* SrRh6As4 (space group P-6m2), Sn substituting for As (9-fold site), 1 in 12: mBEEF (remark: doubtful: it includes the strain energy of another functional's geometry) substitution energy 0.51 eV
* zinc-blende LiCl, Cd_Li center, sublattice concentration 1/27: AM05 (remark: doubtful: it includes the strain energy of another functional's geometry) substitution energy 3.57 eV